Computed values

crystal, case, theory, remark, nuclear quadrupole coupling constant C_Q of ⁷¹Ga [MHz], ηQ
amorphous InGaZnO4 of low density (4.75 g/cm³), "Ga atom (with a share of the trapped electrons; neighbours O at 1.82, 1.85 and 1.87 Å; nearest metal In at 2.62 Å; 1.87 Å from the defect) at an O vacancy (charge 0; the missing O was bonded to 2 In and 1 Ga; nearest metals Ga at 1.9 Å, In at 1.9 Å, In at 2.4 Å, Zn at 3.3 Å and Zn at 3.4 Å)", LAK on r²SCAN geometries, such values missed their lab check; a learned potential made the glass; the structure isn't a minimum in HSE06, 12.2, 0.59